PBEsol predicts that intragranular diffusion of W in bulk Rh (remark: the same calculation in r2SCAN missed its lab check) has a W_Rh–V_Rh pair migration barrier of 2.48 eV.